SnNiY2O6 in P4/mmm; HSE03 (remark: doubtful); largest spin moment on one atom 1.693 μB
Co3RuSc4 in P4/mmm; PBEsol (remark: doubtful: the k-mesh, or the interpolation on it, may be too coarse); density of states within about 0.2 eV of the Fermi level 0.371 states/eV per atom
InNaO2 in R-3m, -1.6% axial strain in the [1-100] direction; HSE06; volume 12 Å³ per atom
Zn6RuFe in Cmcm, under +0.75% shear between [010] and [001]; HSE06; calculated band gap 0.0 eV
Sr2TiPt4Ga3 in P-4m2; SevenNet-l3i5 (machine-learned potential); formation energy -0.9 eV per atom
Te3As4 in R-3m; LDA (remark: doubtful: the average over energy may be far from the value at the Fermi level itself, and can even change the other way); density of states within about 0.2 eV of the Fermi level 0.084 states/eV per atom
TaNiSr2O6 in Fm-3m; PBEsol; lowest optical phonon at the zone centre (negative if imaginary) -80.38 cm⁻¹; reflectance at 589 nm 14.55 %; refractive index at 589 nm 2.140; refractive index at 193 nm 1.443
PbSnV6 in Pm-3; HISS; lowest optical phonon at the zone centre (negative if imaginary) 80.68 cm⁻¹
Mo13Nb3 in Amm2, (001) biaxial strain, ε = -2.4%; PBEsol; volume 15 Å³ per atom
AuNaCaGeS4 in C2; PBEsol; electron effective mass 0.59 electron masses
HgTl4P4Te in R3m; r²SCAN; density 7.244 g/cm³; mean distance to the nearest neighbour 2.619 Å; lattice constant a 4.330 Å; lattice constant c 53.77 Å; mean distance from the Tl site to its 4 nearest neighbours 2.650 Å
Cd8Ge in I4/mmm; PBEsol; lowest optical phonon at the zone centre (negative if imaginary) 44.71 cm⁻¹